DFT results

* PaHCl (R-3m): r2SCAN+rVV10 average Bader volume of Pa 22.1 Å³, average Bader volume of H 6.1 Å³, average Bader volume of Cl 24.7 Å³
* Heusler MgNi2In: r2SCAN meta-GGA computed bandgap 0.00 eV